Simulation summary

TiPd4Pt3 [Immm]; DFT-r2SCAN (remark: metallic, and in good metals electrons carry most of the heat); bulk over shear modulus: 2.65; longitudinal sound speed: 4.69 km/s; transverse sound speed: 2.35 km/s; mean sound speed: 2.64 km/s; Debye temperature: 319 K; minimum lattice thermal conductivity: 0.86 W/(m K)
CaBiTaO6 [P-31c]; DFT-r2SCAN; bulk over shear modulus: 2.18; longitudinal sound speed: 4.80 km/s; transverse sound speed: 2.56 km/s; mean sound speed: 2.86 km/s; Debye temperature: 353 K; minimum lattice thermal conductivity: 0.95 W/(m K)
Y6P2Te3S [C2/m]; r2SCAN+rVV10 (remark: metallic, and in good metals electrons carry most of the heat); bulk over shear modulus: 1.56; longitudinal sound speed: 5.16 km/s; transverse sound speed: 3.03 km/s; mean sound speed: 3.36 km/s; Debye temperature: 341 K; minimum lattice thermal conductivity: 0.72 W/(m K)
SrIn5Al [P4/mmm]; DFT-r2SCAN (remark: metallic, and in good metals electrons carry most of the heat); bulk over shear modulus: 2.29; longitudinal sound speed: 3.30 km/s; transverse sound speed: 1.73 km/s; mean sound speed: 1.94 km/s; Debye temperature: 193 K; minimum lattice thermal conductivity: 0.42 W/(m K)